At the r2SCAN meta-GGA level, Ge substituting for Si (3-fold site) in Hf3Ni2Si4 (C2/m) (1 in 12) shows a substitution energy of 0.6 eV. At the optB88-vdW level, ruthenium substituting for iridium (site 1 of 2) in Ir2Si (#62) (1 in 16) (remark: doubtful: it includes the strain energy of another functional's geometry) shows a substitution energy of -0.1 eV. At the SevenNet-l3i5 (machine-learned potential) level, iron substituting for hafnium (6-fold site) in Hf3Si2 (#127) (1 in 18) shows a substitution energy of 2.1 eV. According to MACE-MPA-0 (machine-learned potential), sodium substituting for niobium in beta-Nb2C (1 in 18) has a substitution energy of 3.4 eV. At the DFT (PBEsol) level, bromine substituting for sulfur (site 2 of 3) in AlPS3Se (#1) (1 in 18) shows a substitution energy of 0.5 eV. According to DFT-LDA, silver substituting for mercury in HgZn2S3 (#4) (1 in 4) (remark: doubtful: it includes the strain energy of another functional's geometry) has a substitution energy of 0.8 eV. At the DFT (PBEsol) level, gold substituting for palladium (site 1 of 2) in TiAl3-type Pd3In (1 in 24) shows a substitution energy of 0.0 eV. At the DFT (PBEsol) level, phosphorus substituting for oxygen (site 2 of 3) in Sr3Hf2O7 (#68) (1 in 14) shows a substitution energy of 6.0 eV. At the rev-vdW-DF2 level, zinc substituting for copper (site 2 of 2) in Cu3SbTe4 (#121) (1 in 12) (remark: doubtful: it includes the strain energy of another functional's geometry) shows a substitution energy of -0.6 eV. According to r2SCAN meta-GGA, Co substituting for Ni in PdNiF6 (R-3) (1 in 4) has a substitution energy of -0.3 eV. According to DFT (PBEsol), gold substituting for copper (site 2 of 2) in Cu3In (#139) (1 in 24) has a substitution energy of -0.2 eV. According to DFT (PBEsol), Sn substituting for Al in Ca5Ag2Al (Fmmm) (1 in 4) has a substitution energy of -1.4 eV. At the r2SCAN meta-GGA level, scandium substituting for tantalum (6-fold site) in Ta3C2 (#166) (1 in 21) shows a substitution energy of -0.9 eV. According to HSE06 hybrid DFT, hafnium substituting for niobium (site 3 of 4) in Ta2Nb4As3P3 (#1) (1 in 16) has a substitution energy of -0.2 eV. According to DFT-LDA, cadmium substituting for antimony in SbSnPS6 (#146) (1 in 4) has a substitution energy of -0.5 eV. According to PET-OMat-S (machine-learned potential), palladium substituting for nickel (site 2 of 2) in Ni6InSn (#187) (1 in 18) has a substitution energy of -0.2 eV. According to rev-vdW-DF2, bismuth substituting for silicon (site 2 of 2) in MoSi7C8 (#119) (1 in 14) (remark: doubtful: it includes the strain energy of another functional's geometry) has a substitution energy of 5.4 eV. According to DFT (PBEsol), scandium substituting for titanium in TiFe4In (#216) (1 in 4) (remark: doubtful) has a substitution energy of 0.0 eV. At the r2SCAN+SOC level, platinum substituting for iridium in Sc4Ir2In (#166) (1 in 8) (remark: doubtful: it includes the strain energy of another functional's geometry) shows a substitution energy of -0.5 eV. According to DFT (PBEsol), tin substituting for carbon in Si2CN4 (#41) (1 in 4) has a substitution energy of 3.8 eV. At the HSE06 hybrid DFT level, silicon substituting for aluminum (next to 4 As) in Al3As2Sb (#31) (1 in 12) (remark: doubtful) shows a substitution energy of 2.3 eV. At the r2SCAN meta-GGA level, lanthanum substituting for strontium in SrAg2Si2 (#139) (1 in 5) shows a substitution energy of -0.9 eV. According to PET-OMat-S (machine-learned potential), selenium substituting for sulfur (site 3 of 6) in MgCd2Zn3S6 (#156) (1 in 24) has a substitution energy of 0.3 eV. At the HSE06 hybrid DFT level, Ta substituting for Ti in TiAl7 (P2/m) (1 in 4) shows a substitution energy of 0.3 eV. According to r2SCAN meta-GGA, Li substituting for Mg (site 3 of 3) in Mg5Y3 (Cmmm) (1 in 20) has a substitution energy of 0.4 eV. At the r2SCAN-L level, platinum substituting for zinc in Cu2ZnGeTe4 (#121) (1 in 4) (remark: doubtful: it includes the strain energy of another functional's geometry) shows a substitution energy of 1.0 eV. At the r2SCAN+SOC level, bismuth substituting for tin (site 4 of 5) in Sn7Ge2Si7 (#3) (1 in 14) (remark: doubtful: it includes the strain energy of another functional's geometry) shows a substitution energy of 1.3 eV. At the DFT (PBEsol) level, sodium substituting for scandium in ScTe (#194) (1 in 16) shows a substitution energy of 0.3 eV. At the HSE06 hybrid DFT level, Nb substituting for W in TaWMo3 (I4mm) (1 in 5) shows a substitution energy of -0.3 eV. According to r2SCAN+rVV10, B substituting for N in AgNCO (P21/m) (1 in 12) has a substitution energy of 2.6 eV. At the rVV10 level, chlorine substituting for selenium (6-fold site) in Sb2SeTe2 (#2) (1 in 6) shows a substitution energy of -0.6 eV. According to r2SCAN meta-GGA, antimony substituting for niobium in C15 NbCr2 (1 in 8) has a substitution energy of 0.3 eV.